formula, system, functional, remark, shortest bond from adsorbate Si to surface Mo [Å], shortest bond from adsorbate Si to surface Si [Å], shortest bond from adsorbate H to surface Mo [Å], longest Si-H bond length within the adsorbate [Å], Si-Cl bond length within the adsorbate [Å]
adsorbed SiH2Cl on Si-terminated Mo3Si(110) carrying 14.8 pre-adsorbed F per nm², 1.35 nm² cell, rev-vdW-DF2, the surface itself rearranges; the layer rearranges into a lower form than its reference; the layer has a lower arrangement that the search missed; may include a further rebuilding of the surface, 2.55, 2.89, 1.89, 1.63, 2.07